First-principles data

compound	case	functional	remark	result
a-InGaZnO$_4$ (low density, 4.75 g/cc)	O atom (bonded to 2 In and 2 Zn; 2.73 Å from the defect) at an O vacancy holding two H (charge +2; as one H on metal and a hydroxyl; the missing O was bonded to 1 In and 3 Zn; nearest metals Zn at 1.9 Å, In at 1.9 Å, Zn at 2.0 Å, Zn at 3.1 Å and Zn at 3.2 Å)	DFT (r2SCAN)	such values missed their lab check; a learned potential made the glass	oxygen-17 quadrupolar coupling C_Q 2.34 MHz; quadrupole asymmetry parameter η 0.82
non-crystalline In–Ga–Zn oxide with [In]:[Ga]:[Zn] = 3:1:2	O atom (bonded to 2 In and 1 Zn; 3.40 Å from the defect) at interstitial H (charge +1; as a hydroxyl; nearest metals Zn at 2.3 Å, Ga at 2.4 Å, Zn at 2.7 Å, In at 2.8 Å and Ga at 2.9 Å)	LAK on r²SCAN geometries	such values missed their lab check; a learned potential made the glass	oxygen-17 quadrupolar coupling C_Q 4.81 MHz
non-crystalline In–Ga–Zn oxide with [In]:[Ga]:[Zn] = 1:2:1	O atom (bonded to 1 In and 2 Ga; 3.00 Å from the defect) at interstitial H (charge +1; as a hydroxyl; nearest metals Ga at 2.3 Å, Zn at 2.4 Å, Ga at 2.5 Å, Zn at 2.7 Å and Ga at 2.9 Å)	LAK on r²SCAN geometries	such values missed their lab check; a learned potential made the glass	oxygen-17 quadrupolar coupling C_Q 5.31 MHz
non-crystalline In–Ga–Zn oxide with [In]:[Ga]:[Zn] = 5:1:3	O atom (bonded to 1 In and 2 Zn; to 1 In and 3 Zn without the defect; 3.13 Å from the defect) at interstitial H (charge -1; as H on metal; nearest metals Zn at 1.7 Å, In at 2.0 Å, In at 3.0 Å, Zn at 3.1 Å and In at 3.5 Å)	LAK on r²SCAN geometries	such values missed their lab check; a learned potential made the glass; usually not the lowest form at this charge	oxygen-17 quadrupolar coupling C_Q 2.59 MHz
amorphous In-Ga-Zn oxide (In:Ga:Zn = 2:1:2)	O atom (bonded to 1 In, 2 Ga and 1 Zn; 3.33 Å from the defect) at an O vacancy holding one H (charge -1; as H on metal; the missing O was bonded to 2 In, 1 Ga and 1 Zn; nearest metals Zn at 1.9 Å, In at 2.0 Å, In at 2.5 Å, Ga at 2.6 Å and Zn at 3.2 Å)	DFT (r2SCAN)	such values missed their lab check; a learned potential made the glass; metals trap two of the electrons, and in HSE06 such forms are almost never as stable as charge +1	oxygen-17 quadrupolar coupling C_Q -3.56 MHz; quadrupole asymmetry parameter η 0.51
non-crystalline In–Ga–Zn oxide with [In]:[Ga]:[Zn] = 2:2:1	O atom (bonded to 3 In; 2.81 Å from the defect) at interstitial H (charge -1; as a hydroxyl; nearest metals Ga at 2.7 Å, Zn at 2.7 Å, In at 2.9 Å, In at 2.9 Å and In at 3.1 Å)	DFT (r2SCAN)	such values missed their lab check; a learned potential made the glass; metals trap two of the electrons, and in HSE06 such forms are almost never as stable as charge +1	oxygen-17 quadrupolar coupling C_Q 5.43 MHz; quadrupole asymmetry parameter η 0.46
non-crystalline In–Ga–Zn oxide with [In]:[Ga]:[Zn] = 2:1:1	O atom (bonded to 1 In, 1 Ga and 1 Zn at 1.84 to 2.09 Å), defect-free quenched configuration #3	HSE06 on r²SCAN geometries	such values missed their lab check; a learned potential made the glass	oxygen-17 quadrupolar coupling C_Q 5.95 MHz